[r2SCAN] tetragonal La₈Ir₅Cu [I4̄]: electronic density of states at the Fermi level N(EF) = 0.23 per eV per atom